Simulation summary

CoNi12Ga2Sb (I4/mmm); r²SCAN; shear modulus: 86 GPa; tensile modulus: 225 GPa
BaSn₂TeSe₂ (P3̄m1, trigonal); r²SCAN+rVV10; theoretical electronic band gap: 0.94 eV